Simulation summary

Calculations on FeCo$_2$B in #62 (+1.2% biaxial strain in the (010) plane) with PBEsol+DMFT yield a calculated E$_g$ of 0.0 eV.